{"formula": "SnCaF₆", "sg": "#149", "xc": "HSE06 hybrid DFT", "calculated band gap [eV]": 8.02}
{"formula": "In4AlSb5", "sg": "I-4m2", "xc": "B3LYP", "calculated band gap [eV]": 0.63}